First-principles data

[r²SCAN] Mg2ZnAl6 (C2/m): mean distance from the Mg site to its 17 nearest neighbours = 3.254 Å